HSE06-D3(BJ)//r2SCAN+rVV10 predicts that the reaction Al* + 3 F* + 3 Htfac(g) → Al(tfac)3(g) + 3 HF(g) (tfac = trifluoroacetylacetonate) at the added Al atom (originally bonded to 5 F) on α-AlF3(01-12) with one added AlF3 unit (1.92 nm² cell) (remark: r2SCAN+rVV10 missed its lab check on which materials etch) has an overall reaction energy, normalised to the number of atoms removed of 1.89 eV.

HSE06-D3(BJ)//r2SCAN+rVV10 gives the reaction P(SiH3)3(g) → P(SiH3)2* + SiH3* (dissociative adsorption) at the two atoms of one dimer (bare Si and bare Si) on otherwise Cl-covered Si(001)-2×1 (2.36 nm² cell) (remark: not checked against measurements) a binding energy of the reactant to the surface (negative if bound) of -1.70 eV and a reaction energy ΔEr with respect to the isolated reactants of -2.54 eV.

HSE06 on r2SCAN geometries gives W on Si's site at the C core of the Frank partial of vacancy type in SiC (P63mc) (4H polytype, Burgers vector 1/4[0001], line along ⟨11-20⟩, fault plane (0001), lowest core structure found, one defect per 12.3 Å of line) (remark: the same calculation in r2SCAN missed its lab check in Si) a binding energy to the dislocation (positive = attractive) for a mid-gap Fermi level, charge state 0 at the core and +1 in the bulk of 2.34 eV, a binding energy to the dislocation in charge state +1 (positive = attractive) of 2.14 eV and a binding energy to the dislocation in charge state 0 (positive = attractive) of 2.46 eV.

optB88-vdW//rev-vdW-DF2 gives an adlayer of TiCp on Si/Ti-terminated Ti5Si3(0001) (1.44 nm² cell) (remark: not checked against measurements) a mean energy of formation per adsorbate from Ti(s), CH4(g) and H2(g) at 2.1 per nm² of 3.16 eV and a mean energy of formation per adsorbate from Ti(s), CH4(g) and H2(g) at 3.5 per nm² of 3.68 eV.

r2SCAN ΔSCF on r2SCAN+rVV10 geometries predicts that a surface O atom (bonded to 3 Hf, and to Nb of the adsorbate; 0.4 Å below the adsorbate-free surface's top heavy atom) beside reacted NbCl5 (split into Cl4Nb (on Hf and O) and Cl (on Hf)) on bare monoclinic HfO2(-111) (coverage 0.76 per nm²) (remark: its lab check passed, but had no case like this; other products may be lower) has an EB(O 1s) (adsorbate-free surface E_vac = 0, calibrated to one experimental line) of 535.90 eV, an O 1s chemical shift referenced to the substrate's own O 1s line of 0.41 eV, an initial-state contribution to the O 1s core-level shift relative to the substrate peak of 0.51 eV and a final-state (screening) contribution to the O 1s binding energy shift from the substrate line of -0.10 eV.

hybrid DFT (HSE06) gives Au on Al's site in alpha-Al2O3 (R-3c) (charge +1, spin 1/2, about C1 symmetry, nucleus: Au with 6 O at 1.97 to 2.16 Å, part of the defect and with the most spin) a spin-up minus spin-down electron count in the atom's Voronoi cell of 0.408 electrons, a s-orbital spin population in the atom's PAW sphere of -0.007 electrons, a p-orbital spin population in the atom's PAW sphere of -0.013 electrons and an integrated d spin density inside the atomic PAW sphere of 0.413 electrons.

B3LYP-D4/C-PCM predicts that the fifth transition state in the aqueous cleavage of the Si-N bond of Si(OSiH3)2(NH2)-NHSiH3 (a cluster model of silicon oxynitride) by HF with H3PO4 (3 further explicit waters, etchant at 1 mol/L, its parts already together, associative path; at this point: Si-O forms) has an interatomic distance r(Si-N) for the bond to the departing group of 1.938 Å, an abs(ν_imag) of 67 1/cm, a length of the forming Si–O bond of 2.867 Å and a ∠(forming bond, bond to LG) of 88 °.

rev-vdW-DF2//r2SCAN+rVV10 gives the removal of one surface atom as GaBr3(g) on pristine GaAs(110) after adsorption of 4.4 HBr/nm² (1.35 nm² slab cell) (remark: not checked against measurements; an upper bound) a lowest removal energy found among the sites, with any ligands supplied by the surface of 3.12 eV.

HSE06 on r2SCAN geometries predicts that a Zn atom (bonded to 4 O at 1.95 to 2.03 Å) in amorphous In-Ga-Zn-O (In:Ga:Zn = 1:1:2) (pristine, quenched model 8) (remark: such values missed their lab check; a learned potential made the glass) has a ⁶⁷Zn C_Q of -12.9 MHz.

PBEsol ΔSCF on r2SCAN+rVV10 geometries gives a surface Co atom (bonded to 9 Co, and to C of the adsorbate; 0.1 Å above the adsorbate-free surface's top heavy atom; one of 3 alike) beside the adsorbed product of the step Mo(CO)6 → Mo(CO)5* + CO* on adsorbate-free Co(0001) (adsorbate coverage of 1.19 per nm²) (remark: its lab check passed, but had no case like this; the product may have lower forms; about the mean of a spin-split line) a Co 2p3/2 chemical shift referenced to the substrate's own Co 2p3/2 line of -0.16 eV.

PBEsol + non-self-consistent spin-orbit coupling on rescaled r2SCAN geometries gives a substrate-free layer, 0.65 nm thick, parallel to the (0001) plane of hexagonal Os (P63/mmc) (3 atomic layers thick, top surface covered by an ordered chlorine overlayer at 7.7 atoms nm⁻², T = 300 K, current ∥ [11-20]) (remark: not checked against measurements; the adsorbed atoms are so close that they probably repel and overlap) a Sharvin conductance per unit width with EF shifted by -0.2 eV of 8.93 G₀/nm, a Sharvin conductance per unit width with EF shifted by -0.1 eV of 8.47 G₀/nm, a Sharvin conductance per unit width with EF shifted by +0.1 eV of 8.93 G₀/nm and a Sharvin conductance per unit width with EF shifted by +0.2 eV of 9.18 G₀/nm.

r2SCAN-D4/SMD//B3LYP-D4 gives aqueous Al-Sb scission with HBr as the etching species (AlCl2(H2O)-SbH2 cluster for AlSb) (reactants plus 3 explicit H2O, preformed etchant complex conc. 1 M, direct non-adduct route) (remark: this method missed its lab check; the metal has fewer neighbors than in many solids, so may react far more easily than its film; the metal may hold too few waters; ωB97M-V's barriers on metals are below measured ones) an effective activation Gibbs energy at 25 °C (maximum rise above the lowest preceding minimum, reactants included) of 54.2 kJ/mol and a log10 k (Eyring, per bond, k in s⁻¹, 25 °C, 1 M preassociated etchant) of 3.3.